orthorhombic InGa2N3 (Imm2), (010)-oriented surface, 5.0 Å thick film; rev-vdW-DF2 (remark: doubtful: it includes the strain energy of another functional's geometry); γ_surf: 1.87 J m⁻²
orthorhombic molybdenum diphosphide (Cmc21), (010)-oriented surface, 11.2 Å thick film; DFT-r2SCAN (remark: doubtful: it includes the strain energy of another functional's geometry); γ_surf: 1.36 J m⁻²
Mg4AlSb (R-3m), (11-20) surface, 4.7 Å film; DFT-PBEsol; γ_surf: 0.60 J m⁻²
FeB4 (Pnnm), (010) surface, 10.5 Å film; DFT-PBEsol (remark: doubtful); γ_surf: 3.88 J m⁻²
Pt2AuAg (C2/m), (010) surface, 8.4 Å film; PET-OMAD-S (machine-learned potential); γ_surf: 1.74 J m⁻²
rhombohedral InGaSbAs (R3m), (11-20)-oriented surface, 6.6 Å thick film; DFT-PBE; γ_surf: 0.35 J m⁻²
monoclinic ordered HgSe0.2Te0.8 (Cm), (010)-oriented surface, 6.8 Å thick film; DFT-PBEsol; γ_surf: 0.20 J m⁻²
Cd2SeTe (P3m1), (11-20) surface, 4.5 Å film; PET-OMAD-S (machine-learned potential); γ_surf: 0.22 J m⁻²